Within PBEsol ΔSCF on r2SCAN+rVV10 geometries, an Al atom (bonded to 4 Ta of the surface) of reacted AlCl3 (split into Al (on Ta) and 3 × Cl (on Ta)) on bare Ta(110) (coverage 0.81 per nm²) (remark: its lab check passed, but had no case like this; its calibration, in a metal, may not carry over; other products may be lower) is found to have an Al 2p3/2 core-electron binding energy (CEBE) from EF on a scale anchored to one measured line of 71.93 eV.

A surface Al atom (bonded to 3 N and 2 F; 1.7 Å below the surface's top heavy atom; one of 3 alike) of AlN(0001) with 0.75 F per top-layer Al atom was studied in r2SCAN ΔSCF on r2SCAN+rVV10 geometries (remark: its lab check passed, but had no case like this; the slab has an unscreened polarization field; its calibration, in a metal, may not carry over), where its EB(Al 2p3/2) (E_vac = 0, calibrated to one experimental line) equals 81.33 eV.

An Al atom (bonded to F and 2 C) of gaseous fluorodimethylaluminium (AlMe2F) (isolated molecule) was studied in RPBE ΔSCF on r2SCAN+rVV10 geometries (remark: its lab check passed, but lacked some of these elements; its calibration, in a metal, may not carry over), where its EB(Al 2p3/2) (E_vac = 0, calibrated to one experimental line) equals 80.37 eV.

A surface Al atom (bonded to 4 O, and to N of the adsorbate; 1.7 Å below the adsorbate-free surface's top heavy atom) beside intact adsorbed Al(NMe2)3 on am-Al2O3 with a surface OH concentration of 7.2 per nm² (coverage 0.90 per nm²) was studied in PBEsol ΔSCF on r2SCAN+rVV10 geometries (remark: its lab check passed, but had no case like this; one small patch, and a learned potential made the glass; the surface is metastable, as it has a lower form; its calibration, in a metal, may not carry over; at best metastable, as a reacted form is lower; a bond of the surface opens), where its Al 2p3/2 binding energy (referenced to the vacuum level of the adsorbate-free surface, calibrated to one measured line) equals 79.14 eV.

A surface Al atom (bonded to 6 Al, and to Cl and Ti of the adsorbate; 0.3 Å above the adsorbate-free surface's top heavy atom; one of 2 alike) beside intact adsorbed TiCl4 on clean Al(111) (coverage 0.91 per nm²) was studied in RPBE ΔSCF on r2SCAN+rVV10 geometries (remark: its lab check passed, but had no case like this), where its Al 2p3/2 core-electron binding energy (CEBE) from EF on a scale anchored to one measured line equals 73.13 eV and its Al 2p3/2 BE shift from the substrate signal equals 0.49 eV.

Within PBEsol ΔSCF on r2SCAN+rVV10 geometries, a surface Al atom (bonded to 6 Ru and 3 Al, and to Cl of the adsorbate; level with the adsorbate-free surface's top heavy atom) beside reacted HfCl4 (split into Cl3Hf (on Al and Ru) and Cl (on Al and Ru)) on bare RuAl(110) (coverage 1.00 per nm²) (remark: its lab check passed, but had no case like this; its calibration, in a metal, may not carry over; other products may be lower) is found to have an Al 2p3/2 core-electron binding energy (CEBE) from EF on a scale anchored to one measured line of 72.45 eV.

An Al atom (bonded to 2 C and Cl, and to O of the surface) of intact adsorbed AlMe2Cl on bare a-InGaZnO4 (coverage 0.86 per nm²) was studied in r2SCAN ΔSCF on r2SCAN+rVV10 geometries (remark: its lab check passed, but had no case like this; one small patch, and a learned potential made the glass; its calibration, in a metal, may not carry over; at best metastable, as a reacted form is lower), where its Al 2p3/2 binding energy (referenced to the vacuum level of the adsorbate-free surface, calibrated to one measured line) equals 79.14 eV.

An Al atom (bonded to Cl, and to 3 Cu of the surface) of intact adsorbed AlCl on clean Cu(111) (coverage 1.14 per nm²) was studied in r2SCAN ΔSCF on r2SCAN+rVV10 geometries (remark: its lab check passed, but had no case like this; its calibration, in a metal, may not carry over), where its Al 2p3/2 core-electron binding energy (CEBE) from EF on a scale anchored to one measured line equals 73.28 eV.